DFT results

crystal	system	theory	remark	shortest N–C bond [angstrom]	longest N–C bond length [angstrom]	bond distance R(N–Zr) [angstrom]	N–Si bond length to the surface [angstrom]	vertical position with respect to the top non-H surface atom prior to adsorption [angstrom]
bare NiSi (010) substrate (Pnma axes, b < a, c)	N atom (bonded to 2 C and Zr, and to Si of the surface; one of 2 alike) of intact adsorbed ZrCp(NMe2)3, θ = 0.44 nm⁻²	r2SCAN+rVV10	the thin slab distorts; the surface is metastable, as it has a lower form; partly dissociated, with a bond stretched by over 18%	1.47	1.48	2.62	1.84	1.9